crystal  space group  case  method  remark  result  measured
orthorhombic SnSiGe₂  Pmm2, no. 25  -  HSE06  -  calculated maximum bandgap in the neighbourhood of the Fermi energy 0.321 eV; calculated occupied-unoccupied gap 0.321 eV  -
stannite Cu₂HgSiTe₄  -  Pd substitutional on Hg (PdHg), 1 in 4  HSE06  -  calculated maximum bandgap in the neighbourhood of the Fermi energy 0.419 eV; calculated occupied-unoccupied gap 0.000 eV  -
rhombohedral CaPS₃  R3̄, no. 148  neutral interstitial Ca (Caᵢ), 40-atom cell  HSE06+D3(BJ)  doubtful: the moment doesn't fit the electron count, so bands are partly filled on this k-mesh  calculated maximum bandgap in the neighbourhood of the Fermi energy 3.275 eV; calculated occupied-unoccupied gap 0.000 eV; total magnetic moment per cell 1 μ_B; max. atomic spin moment ms 0.024 μ_B  -
monoclinic In₄Al₄P₅Sb₃  Pm, no. 6  -  mBEEF  -  calculated maximum bandgap in the neighbourhood of the Fermi energy 0.641 eV; calculated occupied-unoccupied gap 0.641 eV  -
monoclinic Ba₂SiS₄  P2₁/m, no. 11  neutral interstitial Li atom (Liᵢ), 28-atom cell  BEEF-vdW  doubtful: this method may have relaxed the cell to another structure than the given one  calculated maximum bandgap in the neighbourhood of the Fermi energy 2.220 eV  -
orthorhombic SiO₂  Pnnm, no. 58  Al substitutional on Si (AlSi), 1 in 16  r2SCAN  -  calculated maximum bandgap in the neighbourhood of the Fermi energy 5.853 eV; calculated occupied-unoccupied gap 0.223 eV  undoped SiO2 (quartz, P3121): band gap 9.0 eV (approximate)
monoclinic SnSb₄Se₇  P2₁/m, no. 11  Al substitutional on Sn (AlSn), 1 in 4  r2SCAN  -  calculated maximum bandgap in the neighbourhood of the Fermi energy 0.746 eV; calculated occupied-unoccupied gap 0.000 eV  -
orthorhombic InGa₇P₈  Amm2, no. 38  neutral Ga vacancy (VGa) (site 4 of 4), 32-atom cell  AK13  -  calculated maximum bandgap in the neighbourhood of the Fermi energy 1.911 eV; calculated occupied-unoccupied gap 0.000 eV  -